First-principles data

aqueous [Cr(H₂O)₆]²⁺ ion, oct., mult. = 5; ωB97M-V/SMD//B3LYP-D4 with no outer waters; lowest Wiberg index between chromium and an aqua ligand 0.11; maximum chromium–water bond order (Wiberg) 0.25